Calculated properties

## the reaction SiI3OCH(CH3)2* → CH3CH(CH3)O* + SiI3* on Si-terminated C54-TiSi2(111)
optB88-vdW//rev-vdW-DF2 results
remark: not checked against measurements
reaction energy (each species adsorbed separately): -0.67 eV

## tetragonal (P4mm) BaTiO3(001) sandwiched between short-circuited Ag(001) electrodes, 17 cation planes thick, ending in BaO, fcc Ag strained to fit the film, abrupt single-domain model
PBEsol with a finer k-mesh on r2SCAN+rVV10 geometries results
remark: the same calculation in HSE06 missed its lab check; sensitive to the k-mesh
electron barrier (interface that the polarization points away from): 1.18 eV
electron barrier (interface that the polarization points toward): 0.50 eV
hole barrier (interface that the polarization points away from): 0.62 eV
hole barrier (interface that the polarization points toward): 1.31 eV

## bare W(110), MoCl5 adsorbed on a full inhibitor layer of acetic acid (bound by AcOH → C2H3O2* + ½ H2; 7.4 per nm²), 1.48 nm² cell
r2SCAN+rVV10 results
remark: the adsorbed precursor is ionized, so this holds only at about one per cell
shortest distance from the molecule's Mo to an inhibitor's C: 3.39 Å
height of the precursor's Mo above the undisturbed layer's top heavy atom: 3.3 Å
net Bader charge of the adsorbed molecule: -0.81 e

## Ru2Al3 (space group I4/mmm), Cl on Al's site, the 2a Al site
PBEsol results
remark: not checked against measurements
formation energy relative to that of Cl's most stable site (extreme Ru-rich limit, where a native defect costs no energy): 1.82 eV
formation energy relative to that of Cl's most stable site (extreme Al-rich limit, where a native defect costs no energy): 1.97 eV
formation energy relative to that of Cl's most stable site (chemical potentials midway between their two extremes): 1.82 eV

## cleavage of the IrO2Cl–Cl bond in gas-phase IrO2Cl2
ωB97M-V//ωB97X-D3(BJ) results
remark: not checked against measurements
bond dissociation energy at 0 K: 1.31 eV

## NaCl-type MgO–BeO superlattice with (001) orientation, 5 and 1 cation planes in turn, stress-free, space group Pmc21
LDA results
remark: not checked against measurements; functionals give different space groups
calculated band gap: 4.9 eV

## dehydrated a-SiO2 surface carrying free OH groups (1.4 per nm²) alongside strained, exposed Si atoms, N atom (in C6H16HfN2; bonded to 2 C and Hf, and to Si of the surface) of reacted Hf(NEtMe)4 (split into C6H16HfN2 (on O and Si) and 2 × C3H8N (on Si)), surface coverage 0.69 nm⁻²
r2SCAN ΔSCF on r2SCAN+rVV10 geometries results
remark: its lab check passed, but had no case like this; one small patch, and a learned potential made the glass; the surface is metastable, as it has a lower form; other products may be lower
core-level N 1s binding energy (from the vacuum level of the adsorbate-free surface, calibrated to one measured line): 404.51 eV

## hydroxylated α-Al2O3(0001) (15.3 bridging OH per nm²) with adsorbed AlI3, molecular adsorption, coverage 0.73 nm⁻²
ωB97M-V//r2SCAN+rVV10 results
remark: not checked against measurements; counts from the monomer, though the vapour can be largely dimers
adsorption energy (negative if bound): -3.14 eV

## 4H-SiC (space group P63mc), Na on Si's site, 4H polytype, quasi-cubic (k) Si site, charge -3, no free-carrier scattering, 1e20 defects/cm³, averaged over directions
PBEsol (partly with r2SCAN force constants) + T-matrix and Boltzmann transport results
remark: the same calculation in r2SCAN missed its lab check on dopants that give free carriers; from a small supercell, whose images affect the defect strongly
lattice thermal conductivity at 300 K (with only the defect's mass change): 414 W/(m K)

## rocksalt MgO, V_O, charge +1, spin 1/2, about Oh symmetry, nucleus: Mg with 6 O at 2.09 to 2.14 Å, 2.91 Å from the atom with the most spin, mean of 24 alike
r2SCAN on HSE06 geometries results
remark: the isotropic part lacks core polarization
isotropic ²⁵Mg hyperfine coupling a: -0.43 MHz
axial ²⁵Mg hyperfine coupling b (A∥ = a + 2b): -0.05 MHz

## a-InGaZnO4 (cooling rate 270 K/ps), In atom (with a share of the trapped electrons; neighbours O at 2.10, 2.13, 2.31 and 2.34 Å; nearest metal Zn at 2.85 Å; 2.83 Å from the defect) at interstitial H (charge -1; as a hydroxyl; nearest metals Zn at 2.5 Å, Ga at 2.6 Å, Zn at 2.6 Å, Ga at 2.8 Å and In at 2.8 Å)
r2SCAN results
remark: not checked against measurements; a learned potential made the glass; it may ionize in a larger cell; metals trap two of the electrons, and in HSE06 such forms are almost never as stable as charge +1; without the cell's charged background, about 0.2 eV higher per unit of positive charge; with the core hole its sign may differ
initial-state In 1s binding-energy shift (relative to its element's mean in the defect-free film): 0.02 eV
initial-state In 1s binding-energy shift (relative to the same atom without the defect): 0.15 eV

## SrZrO3 in its perovskite form, orthorhombic Pnma film, (001) epitaxy, isotropic in-plane strain +2%, pseudocubic axes b ≥ a
PBEsol on r2SCAN+rVV10 geometries results
remark: not checked against measurements
mean Born effective charge of O along a: -2.80 e
mean Born effective charge of O along b: -2.80 e
mean Born effective charge of O along c: -2.83 e

## an isolated pair of neutral C and La atoms, lowest electronic state found, spin-unrestricted
scalar-relativistic CCSD(T) results
remark: unlike r2SCAN's
net number of unpaired spins (0.25 Å apart): 1

## Si(100)-(2×1), with one H on each dimer atom, C atom (in CH3Zn; bonded to 3 H and Zn) of reacted ZnMe2 (split into CH3Zn (on Si) and CH3 (on Si)), coverage 0.85 per nm²
HSE06 ΔSCF on r2SCAN+rVV10 geometries results
remark: not checked against measurements; other products may be lower; a charge-transfer final state, so the main line may lie higher
core-level C 1s binding-energy shift (relative to C bonded to 3 H and Zn in gaseous ZnMe2): -1.01 eV

## antipolar Pbca phase of HfO2 with Lu and Nb substituted on 6.25% and 6.25% of the cation sites, respectively, 0 GPa, Hf28Lu2Nb2O64 quasirandom supercell, single configuration
LDA results
remark: not checked against measurements
shortest edge of the pseudocubic cell: 4.951 Å
middle edge of the pseudocubic cell: 5.006 Å
longest edge of the pseudocubic cell: 5.178 Å

## baddeleyite (ZrO2), Ti_Zr, charge +2, spin 1, about C1 symmetry, nucleus: Ti with 7 O at 1.89 to 2.17 Å, part of the defect, 2.11 Å from the atom with the most spin
PBEsol on HSE06 geometries results
remark: a lower, rearranged state exists
net spin on the atom (in its Voronoi cell): -0.046 electrons

## otherwise clean Si(001)-2×1 with one P atom replacing the atom at the nearest equivalent top site not bonded to the site, reaction PH2* → PH* + H* (decomposition of an adsorbed fragment; the group's H moves to a surface Si atom that is two bonds from its site, and its P atom bonds to a surface Si atom that is bonded to its site) at the two atoms of one dimer (Si-PH2 and Si-H), surface supercell of 2.36 nm²
HSE06-D3(BJ)//r2SCAN+rVV10 results
remark: r2SCAN+rVV10 missed its lab check on barriers; a bare dimer is flat rather than buckled in some state; a structure isn't fully relaxed; its electronic state is in doubt
activation barrier: 1.01 eV
reverse barrier: 1.17 eV

## transition structure of the gas-phase HfI4 + Si(OH)(CH3)(OSiH3)2 → Hf(OSi(CH3)(OSiH3)2)I3 + HI reaction, singlet path; second reactant: a molecular model of a silanol beside a methyl; surface modeled: a low-k organosilicate
ωB97X-D3(BJ) results
remark: another of the model's groups binds in the highest saddle, which may lie too low
Hf-I distance (breaking bond): 3.03 Å
Hf-I Mayer bond order (breaking bond): 0.52
H-O distance (breaking bond): 1.52 Å
H-O Mayer bond order (breaking bond): 0.14
Hf-O distance (forming bond): 2.03 Å
Hf-O Mayer bond order (forming bond): 0.79

## polar orthorhombic HfO2 (space group Pca21, #29), Al_Hf, charge +1, spin 1, about C1 symmetry, nucleus: Hf with 7 O at 2.08 to 2.22 Å, 2.16 Å from the atom with the most spin
HSE06 results
remark: a lower, rearranged state exists; the electron may be partly the host's own; the isotropic part lacks core polarization
principal ¹⁷⁷Hf hyperfine value (smallest in size): -9.35 MHz
principal ¹⁷⁷Hf hyperfine value (middle in size): -9.75 MHz
principal ¹⁷⁷Hf hyperfine value (largest in size): -10.8 MHz

## wurtzite AlN (space group P63mc), interstitial O, charge -2, no free-carrier scattering, averaged over directions
PBEsol (partly with r2SCAN force constants) + T-matrix and Boltzmann transport results
remark: the same calculation in r2SCAN missed its lab check on dopants that give free carriers; the defect's scattering is probably a little low
threshold defect concentration (lowering the lattice thermal conductivity at 300 K by 10%): 2.5e+18 cm⁻³
threshold defect concentration (lowering the lattice thermal conductivity at 300 K by 50%): 3.7e+19 cm⁻³

## a bilayer of MoSSe (S-Mo-Se from the bottom) in AbA CaC stacking, sites lettered from the bottom, anions in capitals
rev-vdW-DF2 results
remark: not checked against measurements
electrostatic potential step (vacuum above minus below): 1438.0 mV
interlayer shear mode of rigid layers: 18.4 cm-1
interlayer breathing mode of rigid layers: 32.7 cm-1

## gaseous MoClBr2, name: dibromochloromolybdenum
ωB97X-D3(BJ) results
Hirshfeld charge on the Mo atom: 0.50 e
Hirshfeld charge on the Cl atom: -0.18 e
Hirshfeld charge on each Br atom: -0.16 e
Hirshfeld spin population on the Mo atom: 2.70
Hirshfeld spin population on the Cl atom: 0.10
Hirshfeld spin population on each Br atom: 0.10

## β-Si3N4(0001) with respective NH2 and NH surface densities of 6.0 and 6.0 nm⁻², reaction N-SiH2(NEt2)* + N → N-SiH2(NEtCHMe)* + NH (hydrogen abstraction by a radical; following N-H* + SiH2(NEt2)2 → N-SiH2(NEt2)* + HNEt2; the grafted Si is bonded to one NH of the surface), simulation cell of area 1.50 nm²
rev-vdW-DF2//r2SCAN+rVV10 results
remark: not checked against measurements
activation barrier (from the adsorbed state): 0.27 eV
transition-state energy (relative to the separated reactants): 0.21 eV
reverse barrier (from the adsorbed products): 0.13 eV
overall barrier (largest rise from any state to a later one, desorption included): 0.34 eV

## reaction Ir(C2H4)2(acac)(g) + 3/2 HCHO(g) → Ir(s) + 7/2 C2H4(g) + 7/2 CO(g) + 2 H2(g), acac: acetylacetonate
RPBE//rev-vdW-DF2 results
remark: this method missed its lab check, putting depositions too far uphill
electronic reaction energy: 2.78 eV
reaction free energy with each gas at 1 bar (200 °C): -2.56 eV
reaction free energy with each gas at 1 bar (300 °C): -3.51 eV
reaction free energy with each gas at 1 bar (400 °C): -4.47 eV